- In₂BiAs in I4̄2d, no. 122: r2SCAN+rVV10 mean on site force constant (In) 111 N/m, mean on site force constant (Bi) 122 N/m, mean on site force constant (As) 136 N/m
- AuInSnSe3 in Cmcm, holes: HSE06 with spin–orbit coupling Seebeck coefficient at 300 K (doping 1e+18 per cm³) 421 μV/K, Seebeck coefficient at 300 K (doping 1e+19 per cm³) 228 μV/K, Seebeck coefficient at 300 K (doping 1e+20 per cm³) 87 μV/K, Seebeck coefficient at 300 K (doping 1e+21 per cm³) 18 μV/K
- CuPt-ordered GaAs₀.₅P₀.₅ in R3m, no. 160, hole carriers: r2SCAN with spin–orbit coupling highest power factor over relaxation time (with a coefficient of at least 100 microvolt per K, 300 K) 6.6 ×10¹⁰ W/(m K² s), highest power factor over relaxation time (with a coefficient of at least 100 microvolt per K, 600 K) 30 ×10¹⁰ W/(m K² s)
- Cs₂SnS₃ in C2/m, no. 12, at 300 K: r2SCAN+rVV10 frequency below which heat is carried in 100 nm grains (50%) 26 cm-1, frequency below which heat is carried in 100 nm grains (90%) 76 cm-1
- Cu₂MgSiTe₄ in I4̄2m, no. 121: r2SCAN+rVV10 volume 27.4 Å³ per atom
- BaCaFeN2 in C2/m: r²SCAN mean on site force constant (Ba) 94 N/m, mean on site force constant (Ca) 108 N/m, mean on site force constant (Fe) 266 N/m, mean on site force constant (N) 155 N/m
- AuRhO₂ in P6₃/mmc, no. 194: r²SCAN strongest infrared line 585 cm-1, strongest infrared line's intensity 1131 km/mol, total infrared intensity 1471 km/mol, highest polar longitudinal frequency 668 cm-1
- Ag₂MgSnTe₄ in I4̄2m, no. 121: r2SCAN+rVV10 (remark: without LO-TO splitting) top optical phonon 255 cm⁻¹
- orthorhombic PdSn, Sn 3d, reference: white tin, in space group 141: r²SCAN binding energy from the Fermi level 485.10 eV, binding energy shift 0.20 eV, initial state part of the shift 0.06 eV, screening part of the shift 0.15 eV
- La₂SiO₅ in P2₁/c, no. 14: r²SCAN mean on site force constant (La) 190 N/m, mean on site force constant (Si) 687 N/m, mean on site force constant (O) 228 N/m
- Ba₂InAlO₅ in P6₃/mmc, no. 194, hole carriers: r2SCAN with spin–orbit coupling Seebeck coefficient at 900 K (doping 1e+18 per cm³) 815 μV/K, Seebeck coefficient at 900 K (doping 1e+19 per cm³) 617 μV/K, Seebeck coefficient at 900 K (doping 1e+20 per cm³) 418 μV/K, Seebeck coefficient at 900 K (doping 1e+21 per cm³) 216 μV/K
- CuMnSbO₆ in P4₂nm, no. 102: r2SCAN+U and HSE06 elastic constant (C11) 270 GPa, elastic constant (C12) 194 GPa, elastic constant (C13) 142 GPa, elastic constant (C33) 454 GPa, elastic constant (C44) 123 GPa, elastic constant (C66) 204 GPa
- stannite-type Cu₂ZnGeS₄, electron carriers: PBEsol on HSE06 bands with spin–orbit coupling drift mobility at 300 K 870 cm²/(V s), weighted mobility at 300 K 85 cm²/(V s), diffusion coefficient at 300 K 22 cm²/s, momentum relaxation time at 300 K 110 fs, acoustic branches share of resistance to nearest 5 percent 0.00, conductivity mass at 300 K 0.23 m_e
- Ba₆Ru₃O₁₄ in P3, no. 143: r²SCAN (remark: without LO-TO splitting) top optical phonon 805 cm⁻¹
- Cu2CdSnTe2S2 in Fmm2, electrons: HSE06 with spin–orbit coupling Seebeck coefficient at 900 K (doping 1e+18 per cm³) -262 μV/K, Seebeck coefficient at 900 K (doping 1e+19 per cm³) -281 μV/K, Seebeck coefficient at 900 K (doping 1e+20 per cm³) -132 μV/K
- chalcopyrite MgSiP2 in I-42d: r²SCAN Frohlich coupling (hole) 0.33, Frohlich coupling (electron) 0.29